compound; space group; theory; result
tetragonal KY2Ti2O5S2; P4/mmm; r2SCAN meta-GGA; "imaginary part of the interband dielectric function at 3 eV 0.06; imaginary part of the interband dielectric function at 5 eV 4.3"
rhombohedral La4ON2; R-3m; r2SCAN+rVV10; "imaginary part of the interband dielectric function at 3 eV 4.6; imaginary part of the interband dielectric function at 5 eV 3.9"
orthorhombic Sr-Cu-Au compound Sr4Cu3Au; Pmm2; r2SCAN meta-GGA; "imaginary part of the interband dielectric function at 0.5 eV 21; imaginary part of the interband dielectric function at 0.75 eV 39; imaginary part of the interband dielectric function at 1 eV 28; imaginary part of the interband dielectric function at 1.25 eV 16; imaginary part of the interband dielectric function at 1.5 eV 13; imaginary part of the interband dielectric function at 2 eV 11"
orthorhombic praseodymium nickel silicide PrNiSi2; Cmcm; r2SCAN meta-GGA; "imaginary part of the interband dielectric function at 3 eV 14; imaginary part of the interband dielectric function at 5 eV 9.8"
orthorhombic Sr-Zn-Al compound Sr6Zn5Al; Cmmm; r2SCAN meta-GGA; "imaginary part of the interband dielectric function at 0.5 eV 68; imaginary part of the interband dielectric function at 0.75 eV 45; imaginary part of the interband dielectric function at 1 eV 20; imaginary part of the interband dielectric function at 1.25 eV 12; imaginary part of the interband dielectric function at 1.5 eV 11; imaginary part of the interband dielectric function at 2 eV 12"
orthorhombic Zr-Cu-Ag compound ZrCuAg2; Pmm2; r2SCAN meta-GGA; "imaginary part of the interband dielectric function at 3 eV 7.9; imaginary part of the interband dielectric function at 5 eV 7.3"
tetragonal Ni-Ir-Cu compound NiIrCu2; P4mm; r2SCAN meta-GGA; "imaginary part of the interband dielectric function at 3 eV 12; imaginary part of the interband dielectric function at 5 eV 5.6"
tetragonal La-Mg-Pd-Zn compound La2MgPd4Zn3; P-4m2; r2SCAN meta-GGA; "imaginary part of the interband dielectric function at 3 eV 8.0; imaginary part of the interband dielectric function at 5 eV 4.4"
tetragonal Cu3GeO4; I-42m; r2SCAN+U; "imaginary part of the interband dielectric function at 3 eV 0.96; imaginary part of the interband dielectric function at 5 eV 2.1"
tetragonal scandium nickel telluride Sc5Ni2Te; I4/mcm; r2SCAN meta-GGA; "imaginary part of the interband dielectric function at 0.5 eV 75; imaginary part of the interband dielectric function at 0.75 eV 52; imaginary part of the interband dielectric function at 1 eV 36; imaginary part of the interband dielectric function at 1.25 eV 28; imaginary part of the interband dielectric function at 1.5 eV 22; imaginary part of the interband dielectric function at 2 eV 15"
rhombohedral lanthanum bismuth telluride La2BiTe; R-3m; r2SCAN+rVV10; "imaginary part of the interband dielectric function at 0.5 eV 1.7; imaginary part of the interband dielectric function at 0.75 eV 0.63; imaginary part of the interband dielectric function at 1 eV 0.39; imaginary part of the interband dielectric function at 1.25 eV 0.63; imaginary part of the interband dielectric function at 1.5 eV 1.8; imaginary part of the interband dielectric function at 2 eV 6.3"
orthorhombic magnesium palladium arsenide MgPd2As; Cmcm; r2SCAN meta-GGA; "imaginary part of the interband dielectric function at 0.5 eV 69; imaginary part of the interband dielectric function at 0.75 eV 35; imaginary part of the interband dielectric function at 1 eV 25; imaginary part of the interband dielectric function at 1.25 eV 22; imaginary part of the interband dielectric function at 1.5 eV 19; imaginary part of the interband dielectric function at 2 eV 12"
trigonal lanthanum magnesium gallium germanide LaMgGaGe2; P3m1; r2SCAN meta-GGA; "imaginary part of the interband dielectric function at 0.5 eV 8.5; imaginary part of the interband dielectric function at 0.75 eV 10; imaginary part of the interband dielectric function at 1 eV 22; imaginary part of the interband dielectric function at 1.25 eV 23; imaginary part of the interband dielectric function at 1.5 eV 27; imaginary part of the interband dielectric function at 2 eV 19"
monoclinic Y6GaP2S3; C2/m; r2SCAN meta-GGA; "imaginary part of the interband dielectric function at 3 eV 6.8; imaginary part of the interband dielectric function at 5 eV 6.9"
orthorhombic barium silver aluminum germanide Ba2Ag5Al4Ge; Amm2; r2SCAN meta-GGA; "imaginary part of the interband dielectric function at 0.5 eV 40; imaginary part of the interband dielectric function at 0.75 eV 33; imaginary part of the interband dielectric function at 1 eV 30; imaginary part of the interband dielectric function at 1.25 eV 29; imaginary part of the interband dielectric function at 1.5 eV 25; imaginary part of the interband dielectric function at 2 eV 22"
monoclinic La-Mg-Ag compound La8MgAg2; C2/m; r2SCAN meta-GGA; "imaginary part of the interband dielectric function at 0.5 eV 93; imaginary part of the interband dielectric function at 0.75 eV 63; imaginary part of the interband dielectric function at 1 eV 49; imaginary part of the interband dielectric function at 1.25 eV 41; imaginary part of the interband dielectric function at 1.5 eV 33; imaginary part of the interband dielectric function at 2 eV 20"
trigonal Ca-Ti-Pt-Ga compound CaTiPt2Ga2; P-3m1; r2SCAN meta-GGA; "imaginary part of the interband dielectric function at 3 eV 11; imaginary part of the interband dielectric function at 5 eV 6.8"
triclinic scandium indium fluoride ScIn2F6; P-1; r2SCAN meta-GGA; "imaginary part of the interband dielectric function at 3 eV 0.27; imaginary part of the interband dielectric function at 5 eV 0.68"
rhombohedral Ca-Ni-Cu compound Ca2Ni3Cu; R-3m; r2SCAN meta-GGA; "imaginary part of the interband dielectric function at 0.5 eV 44; imaginary part of the interband dielectric function at 0.75 eV 57; imaginary part of the interband dielectric function at 1 eV 46; imaginary part of the interband dielectric function at 1.25 eV 32; imaginary part of the interband dielectric function at 1.5 eV 25; imaginary part of the interband dielectric function at 2 eV 15"
rhombohedral Zr-Rh-In compound Zr6RhIn; R-3; r2SCAN meta-GGA; "imaginary part of the interband dielectric function at 0.5 eV 82; imaginary part of the interband dielectric function at 0.75 eV 59; imaginary part of the interband dielectric function at 1 eV 47; imaginary part of the interband dielectric function at 1.25 eV 37; imaginary part of the interband dielectric function at 1.5 eV 33; imaginary part of the interband dielectric function at 2 eV 24"
cubic Fe-Rh-Pd-Cu compound FeRhPdCu; F-43m; r2SCAN meta-GGA; "imaginary part of the interband dielectric function at 0.5 eV 32; imaginary part of the interband dielectric function at 0.75 eV 33; imaginary part of the interband dielectric function at 1 eV 38; imaginary part of the interband dielectric function at 1.25 eV 39; imaginary part of the interband dielectric function at 1.5 eV 34; imaginary part of the interband dielectric function at 2 eV 39"
monoclinic Sr-Pt-Zn compound SrPtZn11; C2/m; r2SCAN meta-GGA; "imaginary part of the interband dielectric function at 0.5 eV 134; imaginary part of the interband dielectric function at 0.75 eV 77; imaginary part of the interband dielectric function at 1 eV 47; imaginary part of the interband dielectric function at 1.25 eV 34; imaginary part of the interband dielectric function at 1.5 eV 27; imaginary part of the interband dielectric function at 2 eV 20"
CsKCd2BiSb; P3m1; r2SCAN+rVV10; "imaginary part of the interband dielectric function at 3 eV 13; imaginary part of the interband dielectric function at 5 eV 3.5"
Ca4HfNb3N8; R-3m; r2SCAN meta-GGA; "imaginary part of the interband dielectric function at 3 eV 7.6; imaginary part of the interband dielectric function at 5 eV 3.8"